Task: estimate the the study of a defect (r2SCAN+rVV10, against HSE06's band edges) result for P replacing S (P(S)) in realgar (As4S4) (space group P21/c, No. 14).
Answer: defect's formation energy in mid-gap, under the growth that favours it 1.33 eV

Task: estimate the DFT-r2SCAN result for Li4Sc3Zr7Ir8Cu3Sn6Sb4 (space group Pm).
Answer: bulk modulus 137 GPa

Q: What does DFT-r2SCAN give for hexagonal ScAl3C3 (space group P63/mmc, No. 194)?
A: The shear modulus is 151 GPa and the Young's modulus is 352 GPa.

Task: estimate the DFT-r2SCAN result for orthorhombic Mg29Zn8Sc2O40 (space group Pmm2, No. 25).
Answer: bulk modulus 169 GPa